Calculated properties

According to HSE06, the boron-lithium pair (B_Al–Li_Al) in wurtzite AlN (space group P63mc, #186) (charge -1, spin 1/2, about C1 symmetry, nucleus: Al with 4 N at 1.87 to 1.95 Å, 1.95 Å from the atom with the most spin) (remark: the isotropic part lacks core polarization) has an isotropic ²⁷Al hyperfine coupling a of -26.1 MHz and an axial ²⁷Al hyperfine coupling b (A∥ = a + 2b) of 0.82 MHz. At the HSE06 level, calcium replacing aluminum in alpha-Al2O3 (space group R-3c, #167) (charge 0, spin 1/2, about C1 symmetry, nucleus: Al with 6 O at 1.85 to 1.97 Å, 2.85 Å from the atom with the most spin) (remark: the isotropic part lacks core polarization) shows an isotropic ²⁷Al hyperfine coupling a of -10.8 MHz and an axial ²⁷Al hyperfine coupling b (A∥ = a + 2b) of 0.73 MHz.